Calculated properties

* ordered Li2BeSn0.75Ge0.25 [P-43m, cubic]: MACE-MPA-0 (machine-learned potential) ΔEf -0.16 eV atom⁻¹
* GaCo4CaSrB3 [C2, monoclinic]: HSE06 (remark: doubtful: it includes the strain energy of another functional's geometry) ΔEf 0.04 eV atom⁻¹
* ordered Hf0.5Zr1.5Fe2Cu [P1, triclinic]: PBEsol ΔEf -0.13 eV atom⁻¹
* Au3LaAs2 [P-1, triclinic]: PBEsol ΔEf -0.49 eV atom⁻¹
* In9AgNi5 [P31m, trigonal]: HSE06 ΔEf -0.21 eV atom⁻¹
* In8AgCu3Au2 [P1, triclinic]: MACE-MPA-0 (machine-learned potential) ΔEf -0.08 eV atom⁻¹
* ScPo [P6_3/mmc, hexagonal]: r2SCAN+D3(BJ) ΔEf -0.84 eV atom⁻¹
* SnLu2GeO7 [Imma, orthorhombic]: PBEsol ΔEf -2.68 eV atom⁻¹
* NbGe [P213]: PBEsol ΔEf -0.44 eV atom⁻¹
* AlCuMg2 [P4mm, tetragonal]: HSE06 (remark: doubtful: it includes the strain energy of another functional's geometry) ΔEf -0.06 eV atom⁻¹
* Ca3Cu2O4Br2 [I4/mmm], sheet, 1 layer: r2SCAN+D3(BJ)-ATM ΔEf -2.17 eV atom⁻¹
* MoZr2N3 [P21/m]: MACE-MPA-0 (machine-learned potential) ΔEf -1.24 eV atom⁻¹